Calculated properties

rev-vdW-DF2 predicts that *CH3C(C)CH → *CH3C(C)C + *H over Ru(0001) has a transition-state C–H bond length for the bond being broken of 1.66 Å, a rigid-slab imaginary frequency at the first-order saddle point, given as a positive number of 839 cm⁻¹, a net QTAIM charge on the adsorbate in the transition state of -0.92 e and a ΔE_ZPE‡ for the forward reaction of -0.15 eV.